monoclinic La2Ru3Fe3Si4 (P2/m), -1% uniaxial strain along [010] by GGA-PBEsol => lattice parameter along the a axis 5.307 Å, lattice parameter b 7.139 Å, unit-cell edge length c 5.451 Å, mass density 7.784 g/cm³, mean nearest-neighbour distance 2.474 Å, minimum first-shell coordination distance d_min of La 3.139 Å
orthorhombic MoFe (Cmme), +2% uniaxial strain along [100] by GGA-PBEsol => lattice parameter along the a axis 3.165 Å, lattice parameter b 4.142 Å, unit-cell edge length c 8.138 Å, mass density 9.451 g/cm³, mean nearest-neighbour distance 2.489 Å, minimum first-shell coordination distance d_min of Mo 2.569 Å; vs measured: unstrained MoFe (P42/mnm): density 9 g/cm³